Calculated properties

ZnSnO3 (C2/m) was studied in DFT-PBEsol (remark: doubtful), where its static dielectric constant equals 15.
CdZnTe₂ (Pmm2, orthorhombic) (under biaxial strain of +2% in the (001) plane) was studied in DFT-PBEsol, where its lowest optical phonon at the zone centre (negative if imaginary) equals 28.81 cm⁻¹.
K₂GeClBr₃ (Immm, orthorhombic) (in the Rb₂GeClBr₃ lattice) was studied in DFT-PBEsol, where its lowest optical phonon at the zone centre (negative if imaginary) equals -49.59 cm⁻¹.
Within DFT-r2SCAN, SnSi₉ (R3m, rhombohedral) (remark: doubtful) is found to have a lattice thermal conductivity along the c axis at 300 K of 19.96 W/(m K).